Calculated properties

Q: What does r²SCAN+rVV10 give for RbKZn2Sb2 (P-3m1)?
A: The second-order elastic constant C11 is 89.9 GPa, the second-order elastic constant C12 is 26.1 GPa, the second-order elastic constant C13 is 9.2 GPa, the second-order elastic constant C33 is 34.9 GPa, the second-order elastic constant C44 is 14.4 GPa and the second-order elastic constant C14 is 0.9 GPa.

Q: What does r2SCAN give for Ga₂RuSc₃ (P4/mmm)?
A: The second-order elastic constant C11 is 177 GPa, the second-order elastic constant C12 is 70.1 GPa, the second-order elastic constant C13 is 76.2 GPa, the second-order elastic constant C33 is 139 GPa, the second-order elastic constant C44 is 77.2 GPa and the second-order elastic constant C66 is 75.7 GPa.